Simulation summary

Within PBEsol, TiPt2Al4 [R-3m, #166] is found to have a N(E) within ~0.2 eV of EF of 0.584 states/eV per atom, a spin polarization near EF of 53.48 %, a Hill shear modulus of 68.27 GPa, a Hill Young's modulus EH of 178.6 GPa, an elastic tensor component C11 of 267.4 GPa and an elastic tensor component C12 of 124.2 GPa.

tetragonal antiperovskite Cr3NAs was studied in PBEsol (remark: doubtful), where its N(E) within ~0.2 eV of EF equals 0.803 states/eV per atom, its spin polarization near EF equals 2.86 % and its maximum site-projected spin moment equals 1.321 μB.

Within r2SCAN, the (11-20) face of Ba2NiZn [R3m, #160] (thickness t = 8.7 Å) is found to have a N(E) within ~0.2 eV of EF of 0.728 states/eV per atom.

Within r2SCAN, the (010) face of YSc2PtGa3Ge2 [Amm2, #38] (thickness t = 17.8 Å) is found to have a N(E) within ~0.2 eV of EF of 0.322 states/eV per atom.

Within r2SCAN, the (110) face of Pd4CuAl3 [P4/mmm, #123] (thickness t = 8.6 Å) (remark: doubtful) is found to have a N(E) within ~0.2 eV of EF of 0.340 states/eV per atom.

The (100) surface of Sc5AsTe5 [C2/m] (6.0 Å film) was studied in HSE06, where its N(E) within ~0.2 eV of EF equals 0.349 states/eV per atom.

Within PBEsol, a (110)-oriented film of HgSb2 (slab thickness of about 10 Å) (remark: doubtful) is found to have a N(E) within ~0.2 eV of EF of 0.477 states/eV per atom.

The (100) surface of SrRh2Sn2 [I4/mmm] (8.8 Å film) was studied in OFR2, where its N(E) within ~0.2 eV of EF equals 0.520 states/eV per atom.